First-principles data

Q: What does PBEsol on r2SCAN+rVV10 geometries give for a free-standing (101) film of 6 cation layers cut from polar orthorhombic (Pmn21) HfO2 (indexed on a 3.4 × 5.1 × 3.8 Å cell, with 2 H2O taken up on each face per 26 Å² cell, faces named by its polarization as cut) (remark: not checked against measurements; the film left that phase as it relaxed, and what it became depends on the search)?
A: The surface excess energy per unit area relative to the parent crystal and gaseous H2O at 0 K, averaged over both sides is -0.350 J m-2 and the E_rel w.r.t. monoclinic P21/c bulk and H2O(g) at 0 K is 19.9 meV per cation.

Task: estimate the one-shot HSE06 on r2SCAN+rVV10 orbitals and geometries result for a free-standing ZrO2 slab (parent phase: cubic Fm-3m, orientation: (111), cation layers: 5) (with 2 H2O taken up on each face per 45 Å² cell) (remark: not checked against measurements; the film left that phase as it relaxed, and what it became depends on the search).
Answer: surface excess energy per unit area relative to the parent crystal and gaseous H2O at 0 K, averaged over both sides -0.044 J m-2 and E_rel w.r.t. monoclinic P21/c bulk and H2O(g) at 0 K 162.2 meV per cation